r2SCAN+D3(BJ) run on TiSn2Se6 in P-31m finished: density of states within about 0.2 eV of the Fermi level = 0.171 states/eV per atom
r2SCAN+rVV10 run on TiAuGa2 in P4/mmm finished: density of states within about 0.2 eV of the Fermi level = 0.451 states/eV per atom, mean Fermi velocity = 5.250 10⁵ m/s
DFT (LDA) run on MgPt5 in Cmmm, +1.5% uniaxial strain along [100], other dimensions held finished: density of states within about 0.2 eV of the Fermi level = 0.824 states/eV per atom
DFT (PBEsol) run on MnRhPtZn in F-43m finished: density of states within about 0.2 eV of the Fermi level = 0.532 states/eV per atom, mean Fermi velocity = 2.563 10⁵ m/s, spin polarisation near the Fermi level = 70.74 %, shear modulus (Hill average) = 84.06 GPa, Young's modulus (Hill average) = 221.8 GPa, elastic constant C11 = 265.9 GPa
SG4 run on W8Hg in I4/mmm, tetragonal, +1.2% uniaxial strain along [001] finished: density of states within about 0.2 eV of the Fermi level = 0.750 states/eV per atom, energy relative to the unstrained cell = 2.207 meV/atom, uniaxial stress, positive in tension = 3.674 GPa
DFT (r2SCAN) run on BaIrAs2 in R-3m, rhombohedral finished: density of states within about 0.2 eV of the Fermi level = 0.455 states/eV per atom, mean Fermi velocity = 4.768 10⁵ m/s, Drude plasma energy (mean over directions) = 3.834 eV, Drude plasma energy (in the basal plane) = 4.245 eV, Drude plasma energy (along c) = 2.837 eV, resistivity times mean free path, ρλ (mean over directions) = 18.36 10⁻¹⁶ Ω m²
r2SCAN+SOC run on AuZn5 in P-62m, hexagonal, at 10 GPa finished: density of states within about 0.2 eV of the Fermi level = 0.146 states/eV per atom
rSCAN run on CuAl in Pm-3m, cubic, +0.8% biaxial strain in the (001) plane finished: density of states within about 0.2 eV of the Fermi level = 0.281 states/eV per atom, mean Fermi velocity = 9.007 10⁵ m/s
DFT (PBEsol) run on HfTi3C2N2 in P4/mmm, tetragonal finished: density of states within about 0.2 eV of the Fermi level = 0.313 states/eV per atom, shear modulus (Hill average) = 202.8 GPa, Young's modulus (Hill average) = 487.9 GPa, elastic constant C11 = 565.1 GPa, elastic constant C12 = 122.3 GPa, elastic constant C13 = 119.8 GPa
r2SCAN+SOC run on TiAg2Al in Fm-3m, cubic finished: density of states within about 0.2 eV of the Fermi level = 0.503 states/eV per atom
LDA (VWN) run on In4AsP3 in Pm-3m, cubic, -2% uniaxial strain along [110] finished: density of states within about 0.2 eV of the Fermi level = 0.569 states/eV per atom
DFT (PBEsol) run on Sr2GaSi3 in Pmm2, orthorhombic finished: density of states within about 0.2 eV of the Fermi level = 0.417 states/eV per atom, Drude plasma energy (mean over directions) = 4.401 eV, resistivity times mean free path, ρλ (mean over directions) = 17.05 10⁻¹⁶ Ω m²
WC run on Mg2RuIn in Imm2 finished: density of states within about 0.2 eV of the Fermi level = 0.308 states/eV per atom, mean Fermi velocity = 4.434 10⁵ m/s
LAK run on Ba2ZnIn in P4/mmm, tetragonal finished: density of states within about 0.2 eV of the Fermi level = 0.735 states/eV per atom, mean Fermi velocity = 3.761 10⁵ m/s
DFT (PBEsol) run on ZnSb2 in Immm, on the lattice of MgSb2 finished: density of states within about 0.2 eV of the Fermi level = 0.467 states/eV per atom
r2SCAN+SOC run on Mo4AlSnC2 in P-6m2, hexagonal finished: density of states within about 0.2 eV of the Fermi level = 0.664 states/eV per atom
DFT (PBEsol) run on silicon carbide (SiC) in P6_3/mmc, hexagonal finished: density of states within about 0.2 eV of the Fermi level = 0.125 states/eV per atom, energy relative to the P63mc structure = 707.3 meV/atom
OFR2 run on ZrAuZn2 in P4/mmm, tetragonal finished: density of states within about 0.2 eV of the Fermi level = 0.769 states/eV per atom, mean Fermi velocity = 4.573 10⁵ m/s
DFT (PBEsol) run on HgGaS2 in I4/mcm, tetragonal finished: density of states within about 0.2 eV of the Fermi level = 0.289 states/eV per atom, shear modulus (Hill average) = 17.02 GPa, Young's modulus (Hill average) = 45.04 GPa, elastic constant C11 = 68.85 GPa, elastic constant C12 = 37.37 GPa, elastic constant C13 = 17.55 GPa
DFT (r2SCAN) run on Sc3Sb2S in Immm, on the lattice of Sc3As2S finished: density of states within about 0.2 eV of the Fermi level = 0.313 states/eV per atom
TM run on Ti5Pt3 in Im-3m, cubic, on the lattice of Ti5Rh3 finished: density of states within about 0.2 eV of the Fermi level = 0.861 states/eV per atom
OFR2 run on Mn7Al2 in P-3m1, trigonal (remark: doubtful) finished: density of states within about 0.2 eV of the Fermi level = 0.766 states/eV per atom, spin polarisation near the Fermi level = 78.66 %, largest spin moment on one atom = 2.680 μB
r2SCAN+SOC run on La2Ge2Se in R-3m, at 6 GPa finished: density of states within about 0.2 eV of the Fermi level = 0.323 states/eV per atom
HSE03 run on MoP in P-6m2, +3% biaxial strain in the (11-20) plane finished: density of states within about 0.2 eV of the Fermi level = 0.325 states/eV per atom, mean Fermi velocity = 7.214 10⁵ m/s, energy relative to the unstrained cell = 40.43 meV/atom, mean in-plane stress, positive in tension = 14.75 GPa
DFT (r2SCAN) run on NaLiAgBi in F-43m, cubic finished: density of states within about 0.2 eV of the Fermi level = 0.013 states/eV per atom
hybrid DFT (HSE06) run on Y2In in P6_3/mmc, hexagonal, +2.4% uniaxial strain along [1-100] finished: density of states within about 0.2 eV of the Fermi level = 1.021 states/eV per atom, energy relative to the unstrained cell = 2.111 meV/atom, uniaxial stress, positive in tension = 0.970 GPa
r2SCAN+SOC run on BaPt4Cd in F-43m, cubic, -2% biaxial strain in the (001) plane finished: density of states within about 0.2 eV of the Fermi level = 0.733 states/eV per atom, energy relative to the unstrained cell = 9.028 meV/atom, mean in-plane stress, positive in tension = -3.841 GPa
HISS run on MnPd5 in P-62m, hexagonal, +2.25% shear strain between [1-100] and [11-20] (remark: not the ground state) finished: density of states within about 0.2 eV of the Fermi level = 0.416 states/eV per atom, spin polarisation near the Fermi level = -53.75 %, largest spin moment on one atom = 4.571 μB, energy relative to the unstrained cell = 1.141 meV/atom, shear stress = 1.062 GPa
DFT (PBEsol) run on Mo2TiSi3 in Amm2, orthorhombic, +0.75% uniaxial strain along [010] finished: density of states within about 0.2 eV of the Fermi level = 0.166 states/eV per atom, energy relative to the unstrained cell = 0.788 meV/atom, uniaxial stress, positive in tension = 2.330 GPa
MS2 run on CdSe in Fm-3m, -2.4% biaxial strain in the (110) plane finished: density of states within about 0.2 eV of the Fermi level = 0.205 states/eV per atom, mean Fermi velocity = 3.580 10⁵ m/s, energy relative to the unstrained cell = 10.22 meV/atom, mean in-plane stress, positive in tension = -3.027 GPa
DFT (r2SCAN) run on Ga3In2N4Sb in Imm2 finished: density of states within about 0.2 eV of the Fermi level = 0.109 states/eV per atom
DFT (LDA) run on TaW in Pmm2, orthorhombic (remark: doubtful: the average over energy may be far from the value at the Fermi level itself, and can even change the other way) finished: density of states within about 0.2 eV of the Fermi level = 0.880 states/eV per atom